Calculations on CH3NCH2 on N-terminated ε-TaN(10-11) with rev-vdW-DF2 yield a shortest adsorbate-to-substrate C–Ta bond distance of 2.26 Å, a shortest adsorbate-to-substrate N–Ta bond distance of 2.14 Å, a largest C-H bond length inside the adsorbate of 1.11 Å and a largest C-N bond length inside the adsorbate of 1.47 Å.